| compound | symmetry | case | functional | remark | result |
|---|---|---|---|---|---|
| In2Al3P3As2 | R3m | - | PBEsol | - | hole mass (harmonic mean over directions) 0.231 m_e; shear modulus (Hill average) 36.80 GPa; Young's modulus (Hill average) 94.40 GPa; elastic constant C11 129.2 GPa; elastic constant C12 48.06 GPa |
| SnSb2Te4 | R-3m | sheet, 1 layer | TPSS | - | hole mass (harmonic mean over directions) 0.160 m_e |
| GeHfSn2Si2N8 | Pm | - | PBE | - | hole mass (harmonic mean over directions) 1.575 m_e; energy of mixing from GeSn3Si2N8 and GeHf3Si2N8 in the Pm structure -10.08 meV/atom |
| InCr3O4Cl4 | Fmm2 | - | rev-vdW-DF2 | - | hole mass (harmonic mean over directions) 1.212 m_e; largest spin moment on one atom 2.850 μB |
| La2GaAlO6 | R-3 | - | PBE+D3(BJ) | doubtful | hole mass (harmonic mean over directions) 1.243 m_e |
| MgZnSn2O6 | R3 | - | RPBE | - | hole mass (harmonic mean over directions) 2.394 m_e |
| In4AlPAs4 | Imm2 | - | r2SCAN | - | hole mass (harmonic mean over directions) 0.341 m_e |
| Zr4N4Cl3I | - | isolated sheet | PBE | - | hole mass (harmonic mean over directions) 0.486 m_e |
| 1T-hafnium(IV) selenide | - | - | GLLB-SC | - | hole mass (harmonic mean over directions) 0.317 m_e |
| SnPb2CdZnSe5 | Cm | - | AM05 | - | hole mass (harmonic mean over directions) 0.334 m_e |
| Zn2GaAl3O8 | R-3m | - | PBEsol | doubtful | hole mass (harmonic mean over directions) 0.827 m_e |
| Bi4S3Se3 | Pm | - | r2SCAN+rVV10 | - | hole mass (harmonic mean over directions) 1.675 m_e |